{"compound": "interstitial H in amorphous In-Ga-Sn-Zn oxide (In:Ga:Sn:Zn = 2:1:1:2)", "method": "HISS", "remark": "a learned potential made the glass; not checked against measurements; leaves out levels buried in the valence band; some of its traps are shallow in r2SCAN, and may ionise in a larger cell", "σ across sites of the filled Kohn–Sham defect level (charge -1), hydroxyl with a trapped electron pair [eV]": 0.62}